First-principles data

formula & system & theory & remark & result \\
\hline
O vacancy with 2 H atoms added near the interface between amorphous Al$_2$O$_3$ and β-Ga$_2$O$_3$($\bar{2}$01) & 0.7 Å into the amorphous Al2O3 from interface 2 & HSE06 & one site in one model; a metastable level; the passivant doesn't stay bonded at the defect; its depth differs with its charge; this method missed its lab check & (+4/+3) charge-state transition level above the valence-band edge of β-Ga$_2$O$_3$ 3.61 eV; (+3/+2) charge-state transition level above the valence-band edge of β-Ga$_2$O$_3$ 2.39 eV \\
V_O near the a-SiO$_2$/β-Ga$_2$O$_3$(010) interface & 1.5 Å into the amorphous SiO2 from interface 1, at a site bonded to 2 Si & r2SCAN & one site in one model; includes a wider rearrangement of the stack; the same calculation in HSE06 missed its lab check & (+2/0) charge-state transition level above the valence-band edge of β-Ga$_2$O$_3$ 1.05 eV \\